Computed values

Calculations on La6PAs5 in C2/m with GAM (remark: doubtful: it includes the strain energy of another functional's geometry) yield a formation energy per atom of -1.07 eV/atom.
With HSE06, we obtain for CsC2N5 in C2/c (remark: doubtful: it relaxed to a cell whose proportions differ from the given one's by over 8%) a computed widest DOS gap near the Fermi level E_F of 5.922 eV and a computed E_gap (HOMO-LUMO) of 5.922 eV.
Calculations on Ca3Mg2NbO6 in C2 with SevenNet-0 (machine-learned potential) yield a transverse acoustic velocity v_T in polycrystalline form of 3.718 km/s and a θ_D from elastic constants of 538.7 K.
Calculations on LaAg5F8 in I-4m2 with PET-MAD-S 1.6 (machine-learned potential) yield a compression modulus of 69 GPa.
With rev-vdW-DF2, we obtain for a neutral vacancy on the platinum sublattice (V_{Pt}) in Zr2PtPdAl2 in P-6m2 (calculated in a cell of 36 atoms) a mean density of states in a window of roughly ±0.4 eV centred on E_F of 0.600 states/eV per atom.
Calculations on Ru substituting for Co (8-fold site) in Sc3TaCo4 in P4/mmm (1 in 16) with PBEsol yield a spin polarization near the Fermi level of 8.00 %.
With PBEsol+SOC, we obtain for La2AlSi(010) in Amm2 (9.0 Å thick film) a mean density of states in a window of roughly ±0.2 eV centred on E_F of 1.030 states/eV per atom.
Calculations on a (010)-cut slab of WPt3Ni (film thickness ~14 Å, plane indexed on the ordered lattice, Au replacing the outermost Pt atoms) with r2SCAN yield a computed VBM–CBM gap of 0.00 eV.
Calculations on CaPtAl in P-62m with PET-OMat-S (machine-learned potential) yield a frequency of the lowest Γ-point optical mode (negative values denote imaginary frequencies) of 68.17 cm⁻¹.
Calculations on Pd5Au(100) in C2/m (6.8 Å thick film) with AM05 yield a computed VBM–CBM gap of 0.00 eV.
Calculations on gold replacing nickel (Au_{Ni}) in 2H-BaNiO3 in P6_3/mmc (site fraction 1/6) with WC yield a net spin magnetization integrated over the cell of 1 μB and a largest on-site spin moment of 0.311 μB.
With PET-OMat-S (machine-learned potential), we obtain for a neutral vacancy on the scandium sublattice (V_{Sc}) (next to 5 Al, 7 Fe and 4 Sc) in ScFeAl in Amm2 (36-atom supercell, referenced to the pure elements) a defect formation enthalpy ΔH_f of 2.62 eV.
With HSEsol, we obtain for Ru2IrSi3(101) in P4/mmm (11.2 Å thick film) a mean density of states in a window of roughly ±0.2 eV centred on E_F of 0.156 states/eV per atom.
Calculations on the (11-20) surface of BaMnP2Se8 in P-3 (9.1 Å film) with r2SCAN yield a largest on-site spin moment of 3.793 μB.
With HSE06+D3(BJ), we obtain for P substituting for S (site 2 of 2) in Zr3S2Se4 in P3m1 (25% P) (remark: doubtful) a net spin magnetization integrated over the cell of 0.125 μB and a largest on-site spin moment of 0.038 μB.
With r2SCAN, we obtain for the (010) surface of LiSeAsS in Cm (7.9 Å film) a γ_surf of 0.20 J m⁻².
With rev-vdW-DF2, we obtain for Sc3TlB in R-3m a mean density of states in a window of roughly ±0.4 eV centred on E_F of 1.003 states/eV per atom.
Calculations on silver replacing platinum (Ag_{Pt}) in Pt3In2 in P6_3/mmc (site fraction 1/24) with PET-OMat-S (machine-learned potential) yield a substitutional energy of 0.72 eV.
With r2SCAN+SOC, we obtain for Ag5Cu3 in I4mm a mean density of states in a window of roughly ±0.2 eV centred on E_F of 0.249 states/eV per atom.
Calculations on a neutral S-on-Se antisite in GaAlSeS in P3m1 (36-atom cell, from the pure elements) with MACE-MPA-0+D3(BJ) (machine-learned potential) yield a defect formation enthalpy ΔH_f of -0.30 eV.
With r2SCAN, we obtain for neutral antisite iridium on the tungsten sublattice (Ir_{W}) (site 1 of 3) in W4IrCuAl10 in P4/mmm (32-atom supercell, referenced to the pure elements) a defect formation enthalpy ΔH_f of -1.07 eV.
Calculations on RuGa in P4/mmm (at a (001) biaxial strain of -1.5%) with HSE06 yield a mean density of states in a window of roughly ±0.4 eV centred on E_F of 0.593 states/eV per atom.
Calculations on neutral antisite silicon on the magnesium sublattice (Si_{Mg}) in Mg2Pt4AlSi3 in P-4m2 (40-atom supercell, referenced to the pure elements) with SCAN+rVV10 (remark: doubtful: it includes the strain energy of another functional's geometry) yield a defect formation enthalpy ΔH_f of 2.51 eV.
With PET-OMat-S (machine-learned potential), we obtain for Sc4Sb3Te in Cmmm a formation energy per atom of -1.00 eV/atom.